Calculated properties

hybrid DFT (HSE06) gives a neutral N vacancy (next to 3 Mo and 3 V) in TiV2MoN4 in P3m1 (32-atom cell, from the pure elements) (remark: doubtful: it includes the strain energy of another functional's geometry) a defect formation energy of 2.6 eV.

HSE06@PBE predicts that ordered BiSeI₀.₇₅Cl₀.₂₅ in Pm, monoclinic has a calculated bandgap of 2.2 eV.

hybrid DFT (HSE06) gives the (100) surface plane of BaRhGe₃ in I4mm, tetragonal (d_slab = 9.0 Å) an electron work function of 3.5 eV.

DFT (PBEsol) gives a Ge-for-Al substitution in H₆AlO₄I in C2/c, monoclinic (1 of 4 replaced) an energy of substitution of 5.8 eV.

vdW-DF-cx gives a Sr-for-Sc substitution in Sc₂IrO₆ in P4₂/mnm, tetragonal (1 of 8 replaced) (remark: doubtful: it includes the strain energy of another functional's geometry) an energy of substitution of 4.0 eV.

hybrid DFT (HSE06) predicts that WAlO₄ in P2₁/c, monoclinic (remark: doubtful: it includes the strain energy of another functional's geometry) has a formation enthalpy of -2.3 eV atom⁻¹.

PBEsol+DMFT gives the (100) surface plane of Co₂PtNi in I4/mmm, tetragonal (d_slab = 5.4 Å) a largest long-lived d-shell local moment in the paramagnetic state of 1.765 μ_B and a largest unscreened (instantaneous) d-shell local moment of 1.948 μ_B.

OFR2 gives Ag8In3 in C2/m an electronic DOS in a window of about ±0.4 eV centered on the Fermi energy of 0.279 states/eV per atom.

r²SCAN+SOC predicts that Zr₄InSiC₂ in P6̄m2, hexagonal has an electronic DOS in a window of about ±0.4 eV centered on the Fermi energy of 0.343 states/eV per atom.

r²SCAN+SOC predicts that a Si-for-As substitution (site 2 of 3) in Ga₂AlAs₃ in C2, monoclinic (1 of 24 replaced) (remark: doubtful: it includes the strain energy of another functional's geometry) has an energy of substitution of 1.8 eV.

BEEF-vdW predicts that a Hg-for-Al substitution in ordered Ga₀.₇₅Al₀.₂₅P₀.₂₅As₀.₇₅ in Pmm2, orthorhombic (1 of 4 replaced) (remark: doubtful: it includes the strain energy of another functional's geometry) has an energy of substitution of 2.3 eV.

DFT (r2SCAN) predicts that a neutral Rh vacancy (4-fold site) in YRh6Si4 in P-6m2 (33-atom cell) has an electronic DOS in a window of about ±0.4 eV centered on the Fermi energy of 0.350 states/eV per atom.